Calculated properties

r2SCAN+rVV10 run on BaPd2Bi2 intermetallic (No. 11), (001) face, half a plane of Ba termination above Pd finished: work function = 1.8 eV
DFT-r2SCAN run on Fe2Al3Si (iron aluminum silicide) (No. 227), (110) face, Fe2Al2Si termination above Fe finished: work function = 4.7 eV
DFT-r2SCAN run on Y2NiRu (P4/mmm), (001) surface, ending in half a plane of Ni over Y finished: work function = 3.8 eV
DFT-r2SCAN run on Nb5Ga3 intermetallic (No. 140), (100) face, Nb termination above Ga finished: work function = 3.5 eV
DFT-r2SCAN run on Zr4CN (No. 109), (110) face, 2 Zr termination above CN finished: work function = 3.1 eV
DFT-r2SCAN run on Yb2Sn intermetallic (No. 194), (0001) face, half a plane of Yb termination above YbSn finished: work function = 2.4 eV
DFT-r2SCAN run on Ni5Ge (nickel germanide) (No. 12), (001) face, Ni termination above Ni, Ni, Ni and Ni finished: work function = 4.3 eV
DFT-r2SCAN run on NbCoB2 (niobium cobalt boride) (No. 62), (100) face, 0.5 Co (out of 2 Co) termination above Nb, B, B, B, B, Nb, 2 Co and Nb finished: work function = 4.2 eV
DFT-r2SCAN run on MnNb2Se4 (manganese niobium selenide) (No. 12), (40-1) face, half a plane of Se termination above half a plane of Mn, half a plane of Nb, half a plane of Se, half a plane of Se, half a plane of Nb, Se, half a plane of Mn, half a plane of Se and Nb finished: work function = 4.2 eV
DFT-r2SCAN run on Mn3Sn2Ge (P6/mmm), (0001) surface, ending in Mn3Ge over 2 Sn finished: work function = 4.4 eV
DFT-r2SCAN run on L12-ordered CoPt3, (110) face, CoPt termination above 2 Pt finished: work function = 4.8 eV
DFT-r2SCAN run on CaHf4S8 (calcium hafnium sulfide) (No. 166), (0001) face, Ca termination above 4 S finished: work function = 0.9 eV